DFT results

Within HSE06, agricolaite (K$_4$UO$_2$(CO$_3$)$_3$) is found to have an E$_{form}$ of -2.17 eV per atom.

Within r2SCAN, FeNi in Pmma is found to have an E$_{form}$ of -0.06 eV per atom.

Sr3MnAsF5 in R-3m was studied in r2SCAN+U, where its E$_{form}$ equals -3.39 eV per atom.

Within r2SCAN+rVV10, Zn$_2$AuSbO$_6$ in P2/m is found to have an E$_{form}$ of -1.27 eV per atom.

Ti$_2$GeN in P6$_3$/mmc was studied in r2SCAN, where its E$_{form}$ equals -1.30 eV per atom.

Within r2SCAN+U, NaLi$_2$Cu$_3$Ir$_2$O$_{12}$ in Pn$\bar{3}$ is found to have an E$_{form}$ of -1.07 eV per atom.

Within r2SCAN+U, Bi$_3$Mn$_4$O$_6$(O$_2$)$_4$ in P1 is found to have an E$_{form}$ of -1.15 eV per atom.

Within r2SCAN+rVV10, YNbPd$_2$Se$_5$ in C2 is found to have an E$_{form}$ of -1.01 eV per atom.